Calculated properties

| Crystal | Symmetry | System | Theory | Remark | Result |
|---|---|---|---|---|---|
| tetragonal intermetallic Mg$_2$WRh$_3$ | P4/mmm | neutral O in an interstitial position, 24-atom simulation cell, with respect to the elemental phases | HSE06 hybrid DFT | doubtful: it includes the strain energy of another functional's geometry | formation energy E$_f$ -1.98 eV |
| trigonal intermetallic Ti$_3$MoAl$_2$(10-10) surface | P-3m1 | 11.6 Å thick film | HSE06 hybrid DFT | doubtful: it includes the strain energy of another functional's geometry | surface energy 2.52 J/m^2 |